{"compound": "Cd3SSe2", "space_group": "Cm", "system": "neutral Cd vacancy (site 1 of 6), 36-atom cell", "method": "HSE06", "remark": "doubtful", "net spin moment of the cell [μB]": 2}
{"compound": "ordered Mg0.4Zn0.6S", "space_group": "#8", "method": "HSE06@PBE", "calculated widest gap near the Fermi level [eV]": 3.569, "calculated gap between filled and empty levels [eV]": 3.569}
{"compound": "B20 rhodium monosilicide", "space_group": "#198", "system": "As substitutional on Si (AsSi), 1 in 16", "method": "GGA-PBE", "remark": "doubtful", "substitution energy [eV]": 1.42}
{"compound": "Al5 Co1", "system": "film, in (001) orientation,, about 13 Å thick ({111} on the underlying cubic axes), with In for the outermost Al", "method": "r²SCAN", "calculated band gap [eV]": 0.00}
{"compound": "Hf3SnSe3S5", "space_group": "Cm", "method": "GGA-PBE", "remark": "doubtful: it includes the strain energy of another functional's geometry", "energy of formation [eV/atom]": -1.18}
{"compound": "vanadium oxymonochloride (VOCl)", "space_group": "#59", "system": "Co substitutional on vanadium (Co_V), 25% Co", "method": "rev-vdW-DF2", "lattice constant a [Å]": 3.324, "lattice constant b [Å]": 3.736, "lattice constant c [Å]": 7.697, "mean distance from the doped site to its 6 nearest neighbours [Å]": 2.227, "change in volume per atom [%]": -1.566}
{"compound": "Ta1 Ti1 W2", "space_group": "#10", "method": "PW91", "density of states within about 0.4 eV of the Fermi level [states/eV per atom]": 1.043}
{"compound": "Ca1 H4 Mg1", "space_group": "#11", "system": "(1 0 0) surface, 17.3 Å film", "method": "SCAN", "remark": "doubtful: it includes the strain energy of another functional's geometry", "surface energy [J/m2]": 0.83}
{"compound": "Cu2AlN2I", "space_group": "I-4m2", "system": "(100) surface, 7.6 Å film", "method": "PBE+D3(BJ)", "density of states within about 0.2 eV of the Fermi level [states/eV per atom]": 0.648}
{"compound": "TiCrFe2S4", "space_group": "P2/m", "method": "RPBE", "remark": "doubtful", "net moment [μB/atom]": 1.00}
{"compound": "Hf1 O6 Ta2", "space_group": "#164", "method": "r²SCAN", "density of states within about 0.2 eV of the Fermi level [states/eV per atom]": 0.317}
{"compound": "aluminium arsenide (AlAs)", "system": "neutral Al antisite on the As site (AlAs), 54-atom cell, Al-rich", "method": "SevenNet-l3i5 (machine-learned potential)", "defect formation energy [eV]": 1.85}
{"compound": "SiGe3O8", "space_group": "C2", "system": "B substituting for Si, 1 in 4", "method": "MACE-MPA-0 (machine-learned potential)", "substitution energy [eV]": 3.13}
{"compound": "Bi1 O2 Y2", "space_group": "#139", "system": "neutral O vacancy (VO), 25-atom cell, from the pure elements", "method": "SevenNet-0 (machine-learned potential)", "defect formation energy [eV]": 5.62}
{"compound": "calcite-type aluminium orthoborate", "system": "Si substitutional on B (SiB), 1 in 8", "method": "LDA", "calculated widest gap near the Fermi level [eV]": 4.279, "calculated gap between filled and empty levels [eV]": 0.705}
{"compound": "Mo1 Ti1", "space_group": "#65", "system": "(0 1 0) surface, 11.6 Å film", "method": "GGA-PBEsol", "density of states within about 0.2 eV of the Fermi level [states/eV per atom]": 1.161}
{"compound": "Nb1 S4 W1", "space_group": "#187", "system": "Ta substitutional on Nb (TaNb), 1 in 4", "method": "r²SCAN+rVV10", "density of states within about 0.4 eV of the Fermi level [states/eV per atom]": 0.310}
{"compound": "As2Se3", "space_group": "C2/m", "system": "sheet, 1 layer", "method": "r²SCAN+D3(BJ)", "energy of formation [eV/atom]": -0.03}
{"compound": "NiCrO4", "space_group": "Cmcm", "system": "Nb substituting for Cr, 16.7% Nb", "method": "GGA-PBEsol", "lattice constant a [Å]": 5.476, "lattice constant b [Å]": 8.113, "lattice constant c [Å]": 6.055, "mean distance from the doped site to its 4 nearest neighbours [Å]": 1.845, "change in volume per atom [%]": 1.155}
{"compound": "WMoS4", "space_group": "P-3m1", "system": "Re substituting for Mo, 1 in 8", "method": "optB88-vdW", "calculated gap between filled and empty levels [eV]": 0.000}
{"compound": "rocksalt lead monoselenide", "space_group": "#225", "system": "(0 0 1) surface, 9.3 Å film", "method": "r²SCAN", "ionization energy [eV]": 4.61}
{"compound": "ordered Sn0.5Ge0.5Sb2Te4", "space_group": "#8", "system": "isolated sheet, 2 layers", "method": "PBE+D3(BJ)", "cleavage energy [J/m2]": 0.52}
{"compound": "GeBiSbS4", "space_group": "R3m", "system": "neutral Ge vacancy, 28-atom cell, from the pure elements", "method": "rev-vdW-DF2", "defect formation energy [eV]": 1.06}
{"compound": "Co1 O4 Sb1", "space_group": "#74", "system": "(1 1 0) surface, 4.2 Å film", "method": "HSE03", "ionization energy [eV]": 7.27}